## Fe6CoPt in Amm2
PET-OMat-S (machine-learned potential) results
lowest zone-centre optic mode frequency (negative when imaginary): 110.4 cm^-1